Simulation summary

Q: What does r²SCAN+rVV10 give for the (10-10) AlNi5 surface [P-62m] (14.9 Å thick) (remark: doubtful: it includes the strain energy of another functional's geometry)?
A: The surface energy is 2.87 J/m^2.

Q: What does PBEsol give for the (111) L12 Rh3Ta surface [Pm-3m] (11.1 Å thick)?
A: The surface energy is 2.76 J/m^2.

Task: estimate the LDA result for the (010) Al5Ti surface [C2/m] (17.1 Å thick) (remark: doubtful: it includes the strain energy of another functional's geometry).
Answer: surface energy 1.00 J/m^2

Q: What does r²SCAN+SOC give for the (110) ThSe surface [Pm-3m] (20.4 Å thick)?
A: The surface energy is 1.10 J/m^2.

Task: estimate the r2SCAN result for the (001) GaTi2 surface [Cmcm] (9.1 Å thick).
Answer: surface energy 1.98 J/m^2

Task: estimate the EAM (force field) result for the (10-11) surface of WPd4 [R-3m] (9.5 Å film).
Answer: surface energy 1.84 J/m^2

Task: estimate the SevenNet-l3i5 (machine-learned potential) result for the (100) surface of InGa2As3 [C2] (18.4 Å film).
Answer: surface energy 0.48 J/m^2

Q: What does HSEsol give for the (001) surface of Sc2BiO [P4/nmm] (8.3 Å film) (remark: doubtful: it includes the strain energy of another functional's geometry)?
A: The surface energy is 0.63 J/m^2.

Q: What does HSEsol give for the (010) SnNiCuAg surface [Ama2] (8.9 Å thick) (remark: doubtful: it includes the strain energy of another functional's geometry)?
A: The surface energy is 1.01 J/m^2.

Q: What does LDA give for the (001) Sc3GeTe2 surface [Fddd] (6.0 Å thick) (remark: doubtful: it includes the strain energy of another functional's geometry)?
A: The surface energy is 1.54 J/m^2.

Q: What does PBEsol give for the (100) NbRbFr2Te4 surface [I-42m] (9.2 Å thick) (remark: doubtful: the cells may differ in a second way, such as a distortion that only some of them made, so their differences needn't come from the stated change)?
A: The surface energy is 0.13 J/m^2.

Q: What does PBEsol give for the (100) Zn4Cu4Hf surface [I4/mmm] (16.8 Å thick)?
A: The surface energy is 1.69 J/m^2.